Computed values

Within DFT (r2SCAN), La4Pt3Ga16 (P4/mmm) is found to have an average Bader charge of La of 1.33 e, an average Bader charge of Pt of -1.33 e and an average Bader charge of Ga of -0.08 e.

Ta6MnRu5 (Immm) was studied in DFT (r2SCAN), where its average Bader charge of Ta equals 1.09 e, its average Bader charge of Mn equals -0.41 e and its average Bader charge of Ru equals -1.22 e.

Mg3Pd2Ga4 (C2/m) was studied in DFT (r2SCAN), where its average Bader charge of Mg equals 1.57 e, its average Bader charge of Pd equals -1.52 e and its average Bader charge of Ga equals -0.42 e.

Within r2SCAN+rVV10, La8SnSb5 (I-4) is found to have an average Bader charge of La of 1.32 e, an average Bader charge of Sn of -1.82 e and an average Bader charge of Sb of -1.75 e.

Within DFT (r2SCAN), Pd4ZnIn3 (P4/mmm) is found to have an average Bader charge of Pd of -0.59 e, an average Bader charge of Zn of 0.46 e and an average Bader charge of In of 0.63 e.

Ba4GaBi8 (Pmm2) was studied in r2SCAN+rVV10, where its average Bader charge of Ba equals 1.23 e, its average Bader charge of Ga equals -0.10 e and its average Bader charge of Bi equals -0.60 e.

Within DFT (r2SCAN), Ca3In2(SeO3)6 (R-3c) is found to have an average Bader charge of Ca of 1.68 e, an average Bader charge of In of 2.03 e, an average Bader charge of Se of 2.05 e and an average Bader charge of O of -1.19 e.

Within DFT (r2SCAN), La10Sn3As3 (P-62m) is found to have an average Bader charge of La of 1.13 e, an average Bader charge of Sn of -1.87 e and an average Bader charge of As of -1.76 e.

Within r2SCAN+rVV10, CsHoZnTe3 (Cmcm) is found to have an average Bader charge of Cs of 0.78 e, an average Bader charge of Ho of 1.79 e, an average Bader charge of Zn of 0.53 e and an average Bader charge of Te of -1.04 e.

Within DFT (r2SCAN), Ti2Ta3B6 (Cmmm) is found to have an average Bader charge of Ti of 1.38 e, an average Bader charge of Ta of 1.19 e and an average Bader charge of B of -1.05 e.

Within r2SCAN+rVV10, BAsO3 (P21/c) is found to have an average Bader charge of B of 2.42 e, an average Bader charge of As of 1.91 e and an average Bader charge of O of -1.44 e.

Within r2SCAN+U, CoAl2F9 (C2/m) is found to have an average Bader charge of Co of 2.10 e, an average Bader charge of Al of 2.66 e and an average Bader charge of F of -0.82 e.

TlCoS4 (P-1) was studied in r2SCAN+rVV10, where its average Bader charge of Tl equals 0.61 e, its average Bader charge of Co equals 0.73 e and its average Bader charge of S equals -0.34 e.

Within r2SCAN+rVV10, C10H18N8S2 (C2/c) is found to have an average Bader charge of C of 0.22 e, an average Bader charge of H of 0.05 e, an average Bader charge of N of -0.45 e and an average Bader charge of S of 0.22 e.

Within DFT (r2SCAN), YCu6Al6 (Immm) is found to have an average Bader charge of Y of 1.53 e, an average Bader charge of Cu of -1.06 e and an average Bader charge of Al of 0.81 e.

Within DFT (r2SCAN), Ti2Ga2Al (P4/m) is found to have an average Bader charge of Ti of 0.96 e, an average Bader charge of Ga of -1.04 e and an average Bader charge of Al of 0.16 e.

GaAl2Te3 (C2/m) was studied in r2SCAN+rVV10, where its average Bader charge of Ga equals 0.50 e and its average Bader charge of Te equals -1.06 e.

CuGeO3 (copper germanate) (Pbam) was studied in r2SCAN+U, where its average Bader charge of Cu equals 1.25 e, its average Bader charge of Ge equals 2.49 e and its average Bader charge of O equals -1.25 e.

BaSrFe4O8 (P-31m) was studied in r2SCAN+U, where its average Bader charge of Ba equals 1.63 e, its average Bader charge of Sr equals 1.67 e, its average Bader charge of Fe equals 1.77 e and its average Bader charge of O equals -1.30 e.

Within DFT (r2SCAN), LaMgSn (Pnma) is found to have an average Bader charge of La of 1.22 e, an average Bader charge of Mg of 1.35 e and an average Bader charge of Sn of -2.57 e.

Within DFT (r2SCAN), K2EuO3 (C2/c) is found to have an average Bader charge of K of 0.81 e, an average Bader charge of Eu of 2.05 e and an average Bader charge of O of -1.23 e.

Mn2Pt8P (P4/mmm) was studied in DFT (r2SCAN), where its average Bader charge of Mn equals 1.14 e, its average Bader charge of Pt equals -0.33 e and its average Bader charge of P equals 0.33 e.

TiPd4Cu (C2/m) was studied in DFT (r2SCAN), where its average Bader charge of Ti equals 1.59 e, its average Bader charge of Pd equals -0.43 e and its average Bader charge of Cu equals 0.13 e.

Within r2SCAN+rVV10, RbLiSiAs2 (C2/m) is found to have an average Bader charge of Rb of 0.77 e, an average Bader charge of Li of 0.86 e, an average Bader charge of Si of 1.05 e and an average Bader charge of As of -1.34 e.